First-principles data

We ran HSE on Be$_2$AlPSe$_2$ (Cmc2$_1$, no. 36) and found that its volume per atom is 18.3 A^3/atom.